DFT results

formula  symmetry  theory  remark  mixing enthalpy with respect to Cm SnGe2Si5 and Cm SnC2Si5 [meV/atom]
SnGeCSi5  Cm  DFT-r2SCAN  doubtful: the cell and its end members may not have kept one structure  126.4